First-principles data

Hf2Zr2CN3 (space group Pmmm) was studied in PET-OMAD-S (machine-learned potential), where its Hill shear modulus equals 152.0 GPa, its VRH Young's modulus equals 376.5 GPa, its νH equals 0.239, its longitudinal wave speed cL in a polycrystal equals 6.510 km s⁻¹, its polycrystalline shear wave velocity equals 3.814 km s⁻¹ and its Debye characteristic temperature from elastic data equals 553.1 K.

Ba3Hf2S7 (space group I4/mmm) was studied in PET-OMat-S (machine-learned potential), where its Hill shear modulus equals 32.88 GPa, its VRH Young's modulus equals 83.84 GPa, its c11 equals 127.7 GPa, its c12 equals 28.68 GPa, its c13 equals 33.65 GPa and its c33 equals 112.3 GPa.

InGa4N5 (space group I-4) was studied in PET-OMAD-S (machine-learned potential), where its Hill shear modulus equals 83.51 GPa, its VRH Young's modulus equals 214.9 GPa, its c11 equals 258.4 GPa, its c12 equals 110.5 GPa, its c13 equals 134.4 GPa and its c33 equals 238.2 GPa.

Within DFT-PBEsol, HfTeH2 (space group Pmn2_1) is found to have a Hill shear modulus of 68.75 GPa, a VRH Young's modulus of 166.0 GPa, a νH of 0.207, a longitudinal wave speed cL in a polycrystal of 4.398 km s⁻¹, a polycrystalline shear wave velocity of 2.672 km s⁻¹ and a Debye characteristic temperature from elastic data of 371.1 K.

Within MACE-MPA-0 (machine-learned potential), Mn3MoCo4 (space group I4/mmm) is found to have a Hill shear modulus of 79.86 GPa, a VRH Young's modulus of 197.8 GPa, a maximum zone-centre vibrational frequency of the computational cell of 234.7 cm⁻¹, a νH of 0.239, a longitudinal wave speed cL in a polycrystal of 5.130 km s⁻¹ and a polycrystalline shear wave velocity of 3.006 km s⁻¹.

Within PET-OMAD-S (machine-learned potential), AgCuHgGeSe4 (space group I-4) is found to have a Hill shear modulus of 16.94 GPa, a VRH Young's modulus of 46.34 GPa, a c11 of 74.14 GPa, a c12 of 53.12 GPa, a c13 of 51.40 GPa and a c33 of 66.73 GPa.

K2NaNbO4 (space group I-4) was studied in DFT-PBEsol, where its Hill shear modulus equals 9.81 GPa, its VRH Young's modulus equals 26.70 GPa, its c11 equals 64.07 GPa, its c12 equals 27.74 GPa and its c13 equals 33.64 GPa.

CsKPdICl3 (space group Pm) was studied in SevenNet-l3i5 (machine-learned potential), where its Hill shear modulus equals 4.26 GPa, its VRH Young's modulus equals 11.12 GPa, its maximum zone-centre vibrational frequency of the computational cell equals 314.6 cm⁻¹, its mixing enthalpy with respect to Pmmm CsKPdCl4 and Pmmm CsKPdI4 equals -4.769 meV per atom, its νH equals 0.304 and its longitudinal wave speed cL in a polycrystal equals 2.171 km s⁻¹.

Pb2CdSSe2 (space group Imm2) was studied in DFT (LDA), where its Hill shear modulus equals 23.26 GPa, its VRH Young's modulus equals 62.38 GPa, its νH equals 0.341, its longitudinal wave speed cL in a polycrystal equals 3.451 km s⁻¹, its polycrystalline shear wave velocity equals 1.695 km s⁻¹ and its Debye characteristic temperature from elastic data equals 195.1 K.

LaAgPdIn (space group R3m) was studied in PET-OMat-S (machine-learned potential), where its Hill shear modulus equals 18.30 GPa, its VRH Young's modulus equals 50.07 GPa, its c11 equals 95.44 GPa, its c12 equals 71.72 GPa, its c13 equals 40.89 GPa and its c33 equals 83.65 GPa.

Within PET-OMat-S (machine-learned potential), HfTaMg2 (space group P4/mmm) is found to have a Hill shear modulus of 34.73 GPa, a VRH Young's modulus of 91.35 GPa, a c11 of 118.7 GPa, a c12 of 85.42 GPa, a c13 of 62.12 GPa and a c33 of 97.62 GPa.

Within PET-OMAD-S (machine-learned potential), In4AsSb3 (space group P-4m2) is found to have a Hill shear modulus of 20.34 GPa, a VRH Young's modulus of 52.77 GPa, a c11 of 74.70 GPa, a c12 of 18.48 GPa, a c13 of 35.87 GPa and a c33 of 60.34 GPa.

MgCd2ZnS2O2 (space group Pm) was studied in MACE-MPA-0 (machine-learned potential), where its Hill shear modulus equals 22.42 GPa, its VRH Young's modulus equals 61.36 GPa, its maximum zone-centre vibrational frequency of the computational cell equals 514.8 cm⁻¹, its mixing enthalpy with respect to Pm MgCd2ZnO4 and Pm MgCd2ZnS4 equals -7.501 meV per atom, its νH equals 0.368 and its longitudinal wave speed cL in a polycrystal equals 4.856 km s⁻¹.

Within DFT-PBEsol, Cd2TiO4 (space group C2/m) is found to have a Hill shear modulus of 38.22 GPa, a VRH Young's modulus of 104.2 GPa, a νH of 0.363, a longitudinal wave speed cL in a polycrystal of 5.145 km s⁻¹ and a polycrystalline shear wave velocity of 2.388 km s⁻¹.

La2O2Te (space group I4/mmm) was studied in DFT-PBEsol, where its Hill shear modulus equals 36.88 GPa, its VRH Young's modulus equals 94.85 GPa, its c11 equals 158.2 GPa, its c12 equals 41.46 GPa and its c13 equals 42.97 GPa.

Within PET-OMAD-S (machine-learned potential), NbTiSiGe3 (space group C2) is found to have a Hill shear modulus of 99.79 GPa, a VRH Young's modulus of 240.5 GPa, a νH of 0.205, a longitudinal wave speed cL in a polycrystal of 6.201 km s⁻¹, a polycrystalline shear wave velocity of 3.777 km s⁻¹ and a Debye characteristic temperature from elastic data of 500.3 K.

Within DFT-PBEsol, Yb4AgPt3Sb4 (space group P-43m) is found to have a Hill shear modulus of 36.61 GPa, a VRH Young's modulus of 96.34 GPa, a maximum zone-centre vibrational frequency of the computational cell of 155.7 cm⁻¹, a mixing enthalpy with respect to F-43m YbPtSb and F-43m YbAgSb of -6.833 meV per atom, a νH of 0.316 and a longitudinal wave speed cL in a polycrystal of 3.511 km s⁻¹.

Ra2SO (space group Imm2) was studied in DFT-PBEsol, where its Hill shear modulus equals 13.26 GPa, its VRH Young's modulus equals 36.05 GPa, its maximum zone-centre vibrational frequency of the computational cell equals 331.1 cm⁻¹, its mixing enthalpy with respect to P63/mmc RaO and P63/mmc RaS equals 94.03 meV per atom, its νH equals 0.360 and its longitudinal wave speed cL in a polycrystal equals 2.900 km s⁻¹.

Within DFT-PBEsol, Cu2InGaO4 (space group C2/m) is found to have a Hill shear modulus of 47.28 GPa, a VRH Young's modulus of 128.2 GPa, a νH of 0.356, a longitudinal wave speed cL in a polycrystal of 5.776 km s⁻¹ and a polycrystalline shear wave velocity of 2.732 km s⁻¹.

ScRhH6 (space group R-3m) was studied in PET-OMat-S (machine-learned potential), where its Hill shear modulus equals 34.37 GPa, its VRH Young's modulus equals 90.15 GPa, its c11 equals 183.7 GPa, its c12 equals 36.87 GPa, its c13 equals 23.61 GPa and its c33 equals 182.1 GPa.

Within optB88-vdW, Ba2SrCa3As6 (space group R32) is found to have a Hill shear modulus of 24.59 GPa, a VRH Young's modulus of 61.69 GPa, a maximum zone-centre vibrational frequency of the computational cell of 216.0 cm⁻¹, a mixing enthalpy with respect to P-6m2 BaCaAs2 and P-6m2 SrCaAs2 of 7.237 meV per atom, a νH of 0.254 and a longitudinal wave speed cL in a polycrystal of 4.242 km s⁻¹.

Rb2Cd2SSe2 (space group C2/m) was studied in PET-OMAD-S (machine-learned potential), where its Hill shear modulus equals 9.06 GPa, its VRH Young's modulus equals 23.78 GPa, its νH equals 0.312, its longitudinal wave speed cL in a polycrystal equals 2.704 km s⁻¹, its polycrystalline shear wave velocity equals 1.413 km s⁻¹ and its Debye characteristic temperature from elastic data equals 150.4 K.

Pb2HfZrO6 (space group P1) was studied in DFT-PBEsol (remark: doubtful), where its Hill shear modulus equals 49.70 GPa, its VRH Young's modulus equals 129.6 GPa, its νH equals 0.304, its longitudinal wave speed cL in a polycrystal equals 4.404 km s⁻¹, its polycrystalline shear wave velocity equals 2.337 km s⁻¹ and its Debye characteristic temperature from elastic data equals 320.8 K.

Within SevenNet-l3i5 (machine-learned potential), Y2B2O4SeS (space group Cm) is found to have a Hill shear modulus of 19.10 GPa, a VRH Young's modulus of 50.99 GPa, a maximum zone-centre vibrational frequency of the computational cell of 1451 cm⁻¹, a mixing enthalpy with respect to Cmc21 YBO2Se and Cmc21 YBO2S of 6.617 meV per atom, a νH of 0.335 and a longitudinal wave speed cL in a polycrystal of 4.912 km s⁻¹.